Simulation summary

| formula | space group | system | method | remark | conduction-band effective mass [mₑ] | measured |
|---|---|---|---|---|---|---|
| Ca3GeO5 | P-43m, #215 | on the lattice of Sr3GeO5 | DFT-HSE06 | - | 0.40 | - |
| Mg3CdZn3O7 | R3m, #160 | +1.2% biaxial strain in the (0001) plane | DFT-PBEsol | - | 0.20 | - |
| YI3 | - | 2D sheet | EV93 | - | 0.64 | - |
| InScN2 | P-3m1, #164 | - | HISS | - | 0.24 | - |
| MgCdZnHgTe4 | Pmm2, #25 | - | AM05 | - | 0.07 | - |
| NaLiWO4 | I-4, #82 | - | DFT-HSE06 | - | 0.83 | - |
| CuAlS2 | P42/m | on the lattice of CuAlSe2 | DFT-r2SCAN | - | 0.83 | unstrained CuAlS2 (I-42d): electron mass = 0.12 m_e (single crystal, exciton reflectivity analysis) |
| C4H10N4S2 | P-1, #2 | at 4 GPa | r2SCAN+rVV10 | doubtful | 1.92 | - |